First-principles data

## Cu2SbTe (P-6m2)
DFT-r2SCAN results
lightness (L*): 88
a*: -4
CIELAB yellow-blue coordinate b*: 13
chroma (C*_ab): 13

## MnPd5Ag2 (I4/mmm)
DFT-r2SCAN results
mean Bader atomic volume of manganese: 10.8 Å³
mean Bader atomic volume of palladium: 16.3 Å³
mean Bader atomic volume of silver: 15.6 Å³

## Cs3CePa3Se8 (R-3m)
r²SCAN+rVV10 results
NN Pa–Se separation: 2.91 Å
NN Ce–Se separation: 2.98 Å
NN Cs–Se separation: 3.58 Å

## high-temperature clinoenstatite (magnesium metasilicate)
r²SCAN shifted to the HSE06 gap results
direct absorption edge (α = 1 μm⁻¹): 7.09 eV
calculated E_onset − E_g: 0.51 eV
direct absorption edge (α = 10 μm⁻¹): 8.20 eV
α at 589 nm (direct transitions only): 0.00 per μm
theoretical maximum power conversion efficiency of a 0.5 μm thick solar cell from direct absorption: 0.0 %

## Cd2Cl3F (C2/m)
r²SCAN+rVV10 results
electron effective mass at 6° from the c axis: 0.41 m0
conduction-band effective mass along b: 0.42 m0
CB effective mass m_e* at 6° from the a* direction: 0.49 m0

## Sr4Pd2Bi5 (P2/m)
r²SCAN+rVV10 results
imaginary dielectric function ε_2 (interband only) at 0.5 eV: 56
imaginary dielectric function ε_2 (interband only) at 0.75 eV: 33
imaginary dielectric function ε_2 (interband only) at 1 eV: 29
imaginary dielectric function ε_2 (interband only) at 1.25 eV: 20
imaginary dielectric function ε_2 (interband only) at 1.5 eV: 15
imaginary dielectric function ε_2 (interband only) at 2 eV: 11

## LaPd6Ga4 (P-6m2)
DFT-r2SCAN results
plasma energy: 3.85 eV
root mean square (RMS) electron velocity on the Fermi surface: 4.60 ×10⁵ m/s
product of electrical resistivity ρ and carrier mean free path λ: 16.5 ×10⁻¹⁶ Ω m²
lowest plasma frequency ω_p: 3.51 eV
maximum plasma frequency: 4.46 eV
ρλ along the most favorable axis: 12.2 ×10⁻¹⁶ Ω m²

## TlCu2HgBr6 (R-3)
r²SCAN+rVV10 results
density of states at the Fermi energy including spin-orbit interaction: 0.63 per eV per atom